First-principles data

Within HSE06-D3//r²SCAN+rVV10, CoCp(CO)2 adsorbed on amorphous HfO2 with 6.7 OH per nm² (adsorbed without dissociation, 0.84/nm²) (remark: not checked against measurements; one small patch, and a learned potential made the glass) is found to have an electronic adsorption energy ΔE_ads, exothermic negative of -1.12 eV.
(3-dimethylaminopropyl)dimethylindium adsorbed on α-cristobalite SiO2(101) with 4.9 single silanols per nm² (adsorbed without dissociation, 0.61/nm²) was studied in ωB97M-V//r²SCAN+rVV10 (remark: the same calculation in r2SCAN+rVV10 missed its lab check), where its electronic adsorption energy ΔE_ads, exothermic negative equals -0.86 eV.
Within RPBE-D3//r²SCAN+rVV10, NO on Si(100)-(2×1) with each dimer atom capped by a single F (adsorbed without dissociation, 0.85/nm²) (remark: not checked against measurements; at best metastable, as a reacted form is lower in r2SCAN+rVV10) is found to have an electronic adsorption energy ΔE_ads, exothermic negative of -0.16 eV.
Within ωB97M-V//r²SCAN+rVV10, GaMe3 adsorbed on amorphous Al2O3 with 7.2 F per nm² (adsorbed without dissociation, 0.90/nm²) (remark: not checked against measurements; one small patch, and a learned potential made the glass; the surface is metastable, as it has a lower form; at best metastable, as a reacted form is lower in r2SCAN+rVV10; a bond of the surface opens) is found to have an electronic adsorption energy ΔE_ads, exothermic negative of -0.95 eV.
Within optB88-vdW//rev-vdW-DF2, CO2 adsorbed on the Mo(321) surface (remark: the same calculation in rev-vdW-DF2 missed its lab check) is found to have an adsorbate binding energy (negative = attractive) of -2.05 eV and a formation energy taking H2O(g), CH4(g) and H2(g) as reference states of -0.18 eV.